Computed values

Calculations on gaseous OPh (name: phenoxyl radical) with ωB97M-V//ωB97X-D3(BJ) yield an adiabatic ionization energy of 8.56 eV and an adiabatic electron affinity (AEA) of 2.20 eV.
With B2GP-PLYP-D3(BJ)//ωB97X-D3(BJ), we obtain for gaseous SnCl(NMe2) (name: chloro(dimethylamido)tin) (remark: not checked against measurements; a structure keeps a stray imaginary mode) an adiabatic ionization energy of 7.91 eV.
With ωB97M-V//ωB97X-D3(BJ), we obtain for gaseous CHFCN (remark: not checked against measurements) an adiabatic ionization energy of 9.80 eV.
Calculations on gaseous OsS (name: osmium monosulfide) with PBE0-D3(BJ)//ωB97X-D3(BJ) (remark: not checked against measurements; a ground state's spin is unsure) yield an adiabatic ionization energy of 8.20 eV.
Calculations on gaseous PtI3 (name: platinum triiodide) with ωB97M-V//ωB97X-D3(BJ) (remark: not checked against measurements; a ground state's spin is unsure) yield an adiabatic ionization energy (rearranged cation) of 8.67 eV.
With PBE0-D3(BJ)//ωB97X-D3(BJ), we obtain for gaseous AsF3 (name: arsenic trifluoride) (remark: not checked against measurements) an adiabatic ionization energy of 12.21 eV, an adiabatic electron affinity (AEA) of 0.71 eV and a vertical electron detachment energy of the anion of 2.93 eV.
Calculations on gaseous NCO (name: the neutral radical of the isocyanato ligand) with PBE0-D3(BJ)//ωB97X-D3(BJ) yield an adiabatic ionization energy of 11.72 eV.
Calculations on gaseous ZrCl4(C2H4) (name: tetrachloro(ethylene)zirconium) with B2GP-PLYP-D3(BJ)//ωB97X-D3(BJ) (remark: not checked against measurements; DFT may falsely share the charge between the ion's pieces) yield an adiabatic ionization energy (cation is a weakly bound complex of fragments) of 9.78 eV.